Calculated properties

| Crystal | Symmetry | Case | Theory | Remark | Surface formation energy [J/m²] |
|---|---|---|---|---|---|
| ScAgGe | No. 187 | (11-20) slab, 4.3 Å thick film | vdW-DF-cx | doubtful: it includes the strain energy of another functional's geometry | 1.4 |
| Mg3La | No. 194 | (0001) slab, 10.5 Å thick film | sX-LDA | doubtful: it includes the strain energy of another functional's geometry | 0.8 |
| CoPtCu4 | No. 164 | (10-10) slab, 13.5 Å thick film | DFT (PBEsol) | - | 1.9 |
| Ti4TaFe5 | No. 123 | (110) slab, 4.2 Å thick film | SevenNet-0 (machine-learned potential) | - | 2.1 |
| MoCS | No. 36 | (010) slab, 10.1 Å thick film | DFT (r2SCAN) | doubtful: it includes the strain energy of another functional's geometry | -0.5 |
| BiGaSe3 | No. 11 | (010) slab, 11.7 Å thick film | hybrid DFT (HSE06) | - | 0.2 |
| BaMnP2Se8 | No. 147 | (10-10) slab, 10.5 Å thick film | DFT (r2SCAN) | - | 0.1 |
| La2FeCoO6 | No. 148 | (11-20) slab, 10.9 Å thick film | AM05 | doubtful: it includes the strain energy of another functional's geometry | 1.2 |
| Ruddlesden-Popper Rb3Cd2Cl7 | - | (001) slab, 13.1 Å thick film | vdW-DF3-opt1 | doubtful: it includes the strain energy of another functional's geometry | 0.2 |
| IrGe | No. 62 | (100) slab, 13.9 Å thick film | DFT (PBEsol) | - | 2.3 |
| Ba2AgSbO6 | No. 87 | (100) slab, 11.2 Å thick film | DFT (LDA) | doubtful: it includes the strain energy of another functional's geometry | 1.2 |
| PdPtSb2 | P-3m1 | (10-10) surface, 10.7 Å film | DFT (r2SCAN) | - | 0.7 |
| CrTiSiN | R3m | (11-20) surface, 4.3 Å film | PET-OMat-S (machine-learned potential) | - | 1.6 |
| TiNiAl6 | No. 12 | (010) slab, 7.8 Å thick film | DFT (PBEsol) | - | 1.5 |
| HfTiCu3 | P4/nmm | (100) surface, 7.9 Å film | hybrid DFT (HSE06) | doubtful: it includes the strain energy of another functional's geometry | 2.1 |
| K2PtAs2 | No. 63 | (100) slab, 6.3 Å thick film | DFT (LDA) | doubtful: it includes the strain energy of another functional's geometry | 0.3 |
| ZrAuIn | P63/mmc | (11-20) surface, 9.6 Å film | OFR2 | doubtful: it includes the strain energy of another functional's geometry | 1.3 |
| Au2Ag3Zn6 | No. 12 | (100) slab, 18.7 Å thick film | hybrid DFT (HSE06) | doubtful: it includes the strain energy of another functional's geometry | 0.7 |
| Au2Al | No. 141 | (001) slab, 11.4 Å thick film | DFT (LDA) | doubtful: it includes the strain energy of another functional's geometry | 0.8 |
| InGa4PAs4 | No. 160 | (11-20) slab, 8.1 Å thick film | vdW-DF3-opt1 | doubtful: it includes the strain energy of another functional's geometry | 0.7 |
| USi2 | I41/amd | (100) surface, 5.8 Å film | MACE-MPA-0 (machine-learned potential) | - | 1.5 |
| Ir2CuO6 | No. 136 | (100) slab, 8.9 Å thick film | DFT (r2SCAN) | - | 1.7 |
| AgCuTl2Cl6 | No. 139 | (100) slab, 6.9 Å thick film | DFT (PBEsol) | - | 0.2 |
| Sc5Pt4Sn | No. 123 | (110) slab, 9.2 Å thick film | DFT (LDA) | doubtful: it includes the strain energy of another functional's geometry | 1.4 |